DFT results

Compound; Symmetry; System; Theory; Remark; Result
Al3 As2 Ga1 Ge1 Se1; Cm; -; AK13; doubtful; m_h* (harmonic average over directions) 0.385 m₀
Lu4 S1; R3̄m; with the lattice vectors of Sc₄S; DFT (PBEsol); -; near-Fermi-level density of states (DOS, window half-width ≈ 0.2 eV) 0.856 states/eV per atom
Br2 Cs1 F1 Sn1; P2₁/m; P = 6 GPa; r2SCAN meta-GGA; without LO-TO splitting; maximum zone-center phonon frequency (no LO-TO splitting) 456 1/cm
Ge1 Ti1 V1; I4/mmm; -; HSEsol; -; bulk modulus 179 GPa
CdHg2ZnS4; Cm; -; PET-OMat-S (machine-learned potential); -; min. optical phonon freq. at Γ (imag. as negative) 24.57 1/cm
Ni2 P2 Sm1; Fmmm; -; HSE06 hybrid DFT; -; magnetic moment per atom 0.0 Bohr magnetons per atom
Au1 Zn5; P6̄2m; P = 5 GPa; r2SCAN meta-GGA; -; "unit-cell edge length a 4.721 Å; c lattice constant 4.330 Å; density 10.41 g/cc; average nearest-neighbour interatomic distance 2.670 Å; shortest Au–neighbor distance in the first coordination shell 2.704 Å; longest center-to-vertex distance in the Au coordination polyhedron 2.726 Å"
Cu2 Ga1 Ni2 Zr1; Imm2; (001)-plane biaxial strain: +1%; HSE12; -; theoretical band gap 0.0 eV
TiPb2O6; P-31m; -; r2SCAN meta-GGA; -; "density 8.347 g/cc; average nearest-neighbour interatomic distance 2.034 Å; unit-cell edge length a 5.398 Å; c lattice constant 4.401 Å; average of the 6 shortest interatomic distances from the Pb site 2.182 Å"
K2GeSeTe; P21/m; -; DD-RSH-CAM; -; theoretical smallest direct gap 2.162 eV
Hf3Rh6Zn2Ga; Immm; at 15 GPa; DFT (PBEsol); -; mean atomic volume 14 A^3/atom
Al1 As3 In3 Sb1; Pmm2; P = 1 GPa; HSE06 hybrid DFT; without LO-TO splitting; maximum zone-center phonon frequency (no LO-TO splitting) 346 1/cm
β-aluminum titanate; Cmcm; -; r2SCAN meta-GGA; -; static ε_r 14
Cd2 Mg1 O5 Zn2; R3m; -; DFT (PBEsol); -; theoretical band gap 0.3 eV
Al2 Ir1 Ru3 Ti2; P4/mmm; -; r2SCAN meta-GGA; -; mean atomic volume 14 A^3/atom
Au1 Pd1; R3̄m; -; r2SCAN meta-GGA; -; "(ρλ)_ab 8.271 10⁻¹⁶ Ω m²; out-of-plane (c-axis) ρλ product 13.99 10⁻¹⁶ Ω m²"
strontium thiogallate; I422; -; HSE06 hybrid DFT; doubtful: it includes the strain energy of another functional's geometry; E_form -1.3 eV atom⁻¹
Y3AuAg2; P-3m1; -; PET-OMAD-S (machine-learned potential); -; "elastic modulus C44 26.86 GPa; Poisson's ratio (Hill) 0.326; polycrystalline P-wave velocity 3.720 km s⁻¹; shear sound speed (polycrystalline) 1.890 km s⁻¹; Debye temperature derived from elastic moduli 222.8 K"
zirconium monotelluride; P4/nmm; (001)-plane biaxial strain: +2.4%; HSE06+D3(BJ); -; theoretical band gap 0.0 eV
Co2 Cu1 Nb1; Fm3̄m; -; DFT (PBEsol); -; "near-Fermi-level density of states (DOS, window half-width ≈ 0.2 eV) 0.379 states/eV per atom; mean Fermi velocity ⟨v_F⟩ 3.481 10⁵ m/s; G_VRH 57.56 GPa; isotropic Young's modulus in the Voigt–Reuss–Hill (VRH) scheme 159.5 GPa; elastic modulus C11 250.8 GPa; elastic modulus C12 223.6 GPa"
Al2 As2 B1 Sb1; Pm; -; DFT (PBEsol); -; mean atomic volume 21 A^3/atom
In1 Sb1 Se3; R3c; -; r2SCAN meta-GGA; -; E_form -0.4 eV atom⁻¹
Al1 Be1 In1 S1 Se3; P1; -; HSE06 hybrid DFT; -; theoretical band gap 2.7 eV
H6 K2 Sn1; Fm3̄m; -; r2SCAN meta-GGA; -; mean atomic volume 15 A^3/atom
Al1 Na1 Se2; C2/c; -; DFT (PBEsol); -; mean atomic volume 24 A^3/atom
Al1 As3 B2; P3m1; -; DFT (PBEsol); -; mean atomic volume 17 A^3/atom
As2 Bi2 Ti1 Zr3; P3m1; -; r2SCAN meta-GGA; -; near-Fermi-level density of states (DOS, window half-width ≈ 0.2 eV) 0.317 states/eV per atom
Mg1 Pb4 S1 Se1 Te3; Cm; -; HSE06 hybrid DFT; -; E_form -0.6 eV atom⁻¹
C1 Hf1 N1 Ti1; I4₁md; -; DFT (PBEsol); -; electrical resistivity at 300 K 17 μΩ cm
Ca2 N2 Sr1; P3̄m1; -; SevenNet-l3i5 (machine-learned potential); -; E_form -0.7 eV atom⁻¹
Cs1 Na2 O6 Rb1 Ti2; Amm2; uniaxial [100] strain of +1.2%; r2SCAN meta-GGA; without LO-TO splitting; maximum zone-center phonon frequency (no LO-TO splitting) 812 1/cm
O1 Sc2; P3̄m1; -; r2SCAN meta-GGA; -; mean atomic volume 16 A^3/atom